{"compound": "Zr₂V₃Mn", "space_group": "R3̄m", "system": "Hf atom occupying a Zr lattice site (Hf_Zr), substituted fraction x = 1/8", "method": "AM05", "electronic density of states near the Fermi level (within about 0.4 eV) [states/eV per atom]": 1.112}
{"compound": "LaRhIn₂", "space_group": "Cmcm", "method": "DFT (r2SCAN)", "electronic density of states near the Fermi level (within about 0.4 eV) [states/eV per atom]": 0.438}
{"compound": "CaY₃Al₈", "space_group": "R3m", "system": "Ni atom occupying an Al lattice site (Ni_Al) (site 3 of 4), substituted fraction x = 1/32", "method": "DFT (r2SCAN)", "electronic density of states near the Fermi level (within about 0.4 eV) [states/eV per atom]": 0.526}
{"compound": "Zr₂Ru₃In", "space_group": "P4/mmm", "system": "Ni atom occupying a Ru lattice site (Ni_Ru) (next to 6 Ru and 8 Zr), substituted fraction x = 1/12", "method": "DFT-PBEsol", "electronic density of states near the Fermi level (within about 0.4 eV) [states/eV per atom]": 0.424}